Computed values

Calculations on Bi at the Σ9 (221)[1-10] symmetric tilt grain boundary in bcc Mo (one solute atom per 0.89 nm²) with r2SCAN (remark: not checked against measurements) yield an E(solute at its most stable site on either fracture surface) − E(solute on a substitutional site in bulk Mo) of -4.88 eV.